Calculations on the (010) face of orthorhombic NiSi (Pnma, b shortest), initially bare, with nitrogen adsorbed at an areal density of 10.6 atoms nm⁻² (surface unit cell of 1.13 nm²) with rev-vdW-DF2//r2SCAN+rVV10 (remark: a rebuilt layer, which a real surface needn't reach; the starting surface has a lower form) yield a Φ of 4.83 eV and a modification-induced work function change, ΔΦ of -0.04 eV.
Calculations on a free-standing [0001] nanowire (d = 1.59 nm) of WC (tungsten monocarbide) (space group P-6m2) (54 atoms per unit cell, composition W<sub>27</sub>C<sub>27</sub>) with RPBE on rescaled r2SCAN geometries (remark: this method missed its lab check on elements' work functions) yield a work function Φ of 4.94 eV.
With RPBE on rescaled r2SCAN geometries, we obtain for a free-standing [2-1-10] nanowire (d = 0.97 nm) of Re (rhenium) (space group P6<sub>3</sub>/mmc) (14-atom repeat unit) (remark: this method missed its lab check on elements' work functions) a work function Φ of 4.50 eV.
With PBEsol on rescaled r2SCAN geometries, we obtain for a freestanding 0.65-nm-thick (0001)-oriented thin film of Os (osmium) (space group P6<sub>3</sub>/mmc) (slab of 3 atomic layers, ordered F adlayer (7.7 atoms/nm²) on the top surface) (remark: this method missed its lab check on elements' work functions) a (Φ<sub>top</sub> + Φ<sub>bottom</sub>)/2 of 6.20 eV.
With PBEsol on rescaled r2SCAN geometries, we obtain for a freestanding 1.17-nm-thick (001)-oriented thin film of TaAs (tantalum monoarsenide) (space group I4<sub>1</sub>md) (thickness: 8 atomic layers, termination: asymmetric (Ta on top), adsorbate: N (ordered, top side only), coverage: 8.4 atoms/nm²) (remark: this method missed its lab check on elements' work functions) a (Φ<sub>top</sub> + Φ<sub>bottom</sub>)/2 of 5.94 eV.
Calculations on an adlayer of vtms on Al/Cu-terminated θ-CuAl2(101) (1.88 nm² cell, vtms: vinyltrimethylsilane, SiC5H12) with rev-vdW-DF2 yield a work function Φ at 2.1 nm⁻² of 4.11 eV, a mean net charge per adsorbate from Bader analysis, coverage 2.1 per nm² of -1.29 e, a work function Φ at 2.7 nm⁻² of 4.14 eV and a mean net charge per adsorbate from Bader analysis, coverage 2.7 per nm² of -1.26 e.
Calculations on a free-standing [001] nanowire (d = 0.76 nm) of Ni<sub>2</sub>Si (dinickel silicide) (space group Pnma) (30 atoms per unit cell, composition Ni<sub>20</sub>Si<sub>10</sub>) with r²SCAN (remark: this method missed its lab check on elements' work functions; magnetic here, unlike the bulk, perhaps spuriously) yield a work function Φ of 4.70 eV.
Calculations on a freestanding 0.21-nm-thick (01-12)-oriented thin film of Al<sub>3</sub>Pt<sub>2</sub> (space group P-3m1) (3-atomic-layer-thick film) with PBEsol on rescaled r2SCAN geometries (remark: this method missed its lab check on elements' work functions; may not be converged in k-points) yield a work function Φ of 4.77 eV.
Calculations on a freestanding 0.44-nm-thick (110)-oriented thin film of Al<sub>3</sub>Os<sub>2</sub> (space group I4/mmm) (2-atomic-layer-thick film) with RPBE on rescaled r2SCAN geometries (remark: this method missed its lab check on elements' work functions) yield a work function Φ of 4.43 eV.
With RPBE//r2SCAN+rVV10, we obtain for Br/Ir(100) with 13.6 Br atoms nm⁻² adsorbed on the originally clean surface (surface unit cell of 1.18 nm²) (remark: a rebuilt layer, which a real surface needn't reach; r2SCAN+rVV10 missed its lab check on level shifts) a Φ of 5.70 eV and a modification-induced work function change, ΔΦ of 0.30 eV.
Calculations on O/Pd(111) with 11.4 O atoms nm⁻² adsorbed on the originally clean surface (surface unit cell of 0.79 nm²) with RPBE//r2SCAN+rVV10 (remark: a rebuilt layer, which a real surface needn't reach; its electronic state is in doubt; r2SCAN+rVV10 missed its lab check on level shifts; r2SCAN+rVV10's magnetism here may be an artefact) yield a Φ of 5.96 eV and a modification-induced work function change, ΔΦ of 0.93 eV.
Calculations on a freestanding 3.96-nm-thick (010)-oriented thin film of ZrSi<sub>2</sub> (zirconium disilicide) (space group Cmcm) (26 atomic layers thick, Si surface and Zr subsurface layers on each side, 2.14 Å apart before relaxation) with RPBE on rescaled r2SCAN geometries (remark: this method missed its lab check on elements' work functions) yield a work function Φ of 5.17 eV.
Calculations on initially bare Ru(10-10), after adsorbing 8.7 H per nm² (0.92 nm² cell) with RPBE//r2SCAN+rVV10 (remark: its electronic state is in doubt; r2SCAN+rVV10 missed its lab check on level shifts; r2SCAN+rVV10's magnetism here may be an artefact) yield a Φ of 5.40 eV and a modification-induced work function change, ΔΦ of 0.84 eV.
With RPBE on rescaled r2SCAN geometries, we obtain for a free-standing [10-10] nanowire (d = 0.58 nm) of NbSi<sub>2</sub> (niobium disilicide) (space group P6<sub>2</sub>22) (15 atoms per unit cell, composition Nb<sub>5</sub>Si<sub>10</sub>) (remark: this method missed its lab check on elements' work functions; partly reconstructed from the ideal cut) a work function Φ of 3.98 eV.
Calculations on reconstructed clean C54-TiSi<sub>2</sub>(001) after adsorption of 5.1 F per nm² (surface unit cell of 1.57 nm²) with r2SCAN+rVV10 (remark: a rebuilt layer, which a real surface needn't reach) yield a Φ of 6.05 eV and a modification-induced work function change, ΔΦ of 1.54 eV.
Calculations on an adlayer of RhCp on Rh(100) (1.82 nm² surface supercell) with rev-vdW-DF2 (remark: lies above a mixture of thinner and denser layers in rev-vdW-DF2) yield a work function Φ at 2.2 nm⁻² of 3.92 eV and a mean net charge per adsorbate from Bader analysis, coverage 2.2 per nm² of 0.05 e.
With RPBE on rescaled r2SCAN geometries, we obtain for a free-standing 1.08 nm diameter [2-1-10] nanowire of Ta2N (space group P-3m1) (21 atoms per repeat, as Ta14N7) (remark: this method missed its lab check on elements' work functions) a work function Φ of 4.07 eV.
With RPBE on rescaled r2SCAN geometries, we obtain for a free-standing [001] nanowire (d = 0.61 nm) of PdSi (palladium monosilicide) (space group Pnma) (12 atoms per unit cell, composition Pd<sub>6</sub>Si<sub>6</sub>) (remark: this method missed its lab check on elements' work functions) a work function Φ of 4.68 eV.
Calculations on a freestanding 0.47-nm-thick (110)-oriented thin film of TaN (tantalum mononitride) (space group Fm-3m) (3-atomic-layer-thick film) with RPBE on rescaled r2SCAN geometries (remark: this method missed its lab check on elements' work functions) yield a work function Φ of 4.21 eV.
With RPBE//r2SCAN+rVV10, we obtain for W(110) + 0.5 ML O (2×1, 3-fold hollow) + 10.6 F(ads) per nm² (surface unit cell of 1.13 nm²) (remark: a rebuilt layer, which a real surface needn't reach; r2SCAN+rVV10 missed its lab check on level shifts) a Φ of 5.75 eV and a modification-induced work function change, ΔΦ of 0.91 eV.
With PBEsol on rescaled r2SCAN geometries, we obtain for a freestanding 0.71-nm-thick (111)-oriented thin film of Au (gold) (space group Fm-3m) (slab of 3 atomic layers, ordered N adlayer (6.8 atoms/nm²) on the top surface) (remark: this method missed its lab check on elements' work functions) a (Φ<sub>top</sub> + Φ<sub>bottom</sub>)/2 of 5.65 eV.
With r2SCAN+rVV10, we obtain for one In adatom on freestanding intact graphene with the in-plane lattice expanded by 2% biaxially (as adsorbed, periodic sheet model with 72 atoms) a work function of the atom-bearing side of 3.28 eV.
Calculations on a freestanding 0.76-nm-thick (10-10)-oriented thin film of Ti (titanium) (space group P6<sub>3</sub>/mmc) (6 atomic layers thick, outermost Ti layer on each side 0.85 Å from the subsurface layer before relaxation) with RPBE on rescaled r2SCAN geometries (remark: this method missed its lab check on elements' work functions; the relaxation wasn't fully converged) yield a work function Φ of 3.70 eV.
With PBEsol on rescaled r2SCAN geometries, we obtain for a free-standing 1.73 nm thick (100) film of NbAs (space group I41md) (10 atomic layers) (remark: this method missed its lab check on elements' work functions) a work function Φ of 4.61 eV.